mBJ run on Mg2GeSiO6 (R3) finished: calculated widest gap near the Fermi level = 6.567 eV, calculated gap between filled and empty levels = 6.567 eV
PBE+D3(BJ) run on SnSi4C5 (P3m1), substitutional indium on the tin site, 1 out of 4 finished: calculated widest gap near the Fermi level = 0.794 eV, calculated gap between filled and empty levels = 0.000 eV
GGA-PBE run on Pb3ZrTi2O9 (P4mm), neutral Pb vacancy (site 3 of 3), 30-atom cell (remark: doubtful: the moment doesn't fit the electron count, so bands are partly filled on this k-mesh) finished: calculated widest gap near the Fermi level = 1.952 eV, calculated gap between filled and empty levels = 0.000 eV
PBE0@PBE run on CdZnC2O6 (R-3), neutral zinc on the cadmium site, cell size N_atoms = 40 finished: calculated widest gap near the Fermi level = 5.729 eV, calculated gap between filled and empty levels = 5.729 eV